When V4CrFe [P4/mmm] is calculated with LDA, the volume is 12 Å³/atom.
When SiSSe [C2/m, no. 12] (-1.5% biaxial strain in the (001) plane) is calculated with HSE06+D3, the lattice constant a is 11.65 Å, the lattice constant b is 5.609 Å, the lattice constant c is 5.716 Å, the density is 2.812 g/cm³, the mean distance to the nearest neighbour is 2.171 Å and the shortest distance from S to its first shell of neighbours is 2.125 Å. Experimentally, unstrained SiSSe (phase not stated) has a density of 2.67 g/cm³ (orthorhombic, shock-synthesised, X-ray density).